{"formula": "YbFe2O4", "sg": "C2/m, no. 12", "xc": "AK13", "remark": "4f moments left out", "largest local spin magnetic moment μ_spin [μB]": 3.937}
{"formula": "RbMgCrCl6", "sg": "P312, no. 149", "case": "ferromagnetic order", "xc": "r²SCAN", "largest local spin magnetic moment μ_spin [μB]": 2.948}
{"formula": "Mg5CoS6", "sg": "C2/m", "xc": "HSE06", "largest local spin magnetic moment μ_spin [μB]": 2.617}
{"formula": "MnFe4Al3", "sg": "P4/mmm, no. 123", "case": "uniaxially strained by +2% along [001]", "xc": "PBEsol", "largest local spin magnetic moment μ_spin [μB]": 1.792, "uniaxial normal stress (compression negative) [GPa]": 4.248}
{"formula": "Ni2VPO7", "sg": "Cm, no. 8", "case": "++− spin pattern", "xc": "PBEsol+U", "largest local spin magnetic moment μ_spin [μB]": 1.667, "energy relative to the FM-initialized state [meV per Ni atom]": 0.001}
{"formula": "NiGaSi2O6", "sg": "R3, no. 146", "case": "R3 chemical order, 50% hetero-pairs", "xc": "HSE06", "largest local spin magnetic moment μ_spin [μB]": 1.695}
{"formula": "MnCO3", "sg": "P2/c, no. 13", "case": "++− spin pattern", "observed": "MnCO3 (calcite, R-3c): ordered moment 5 μB (for Mn)", "xc": "PBEsol", "largest local spin magnetic moment μ_spin [μB]": 4.477, "ΔE vs. the calculation with initially parallel spins [meV per Mn atom]": -21.99}
{"formula": "MnNiTe2O8", "sg": "P-3m1, no. 164", "xc": "r²SCAN", "largest local spin magnetic moment μ_spin [μB]": 2.672}